DFT results

As vacancy near the heterointerface of In₀.₅Ga₀.₅As grown pseudomorphically on InP(001), 0.8 Å from interface 1 on the In₀.₅Ga₀.₅As side, at a site with 1 Ga and 3 In nearest neighbours by HSE06 hybrid DFT (remark: one site in one model; this method missed its lab check) → Fermi contact coupling of 115In at the atom carrying the most spin, charge state +2 460.8 MHz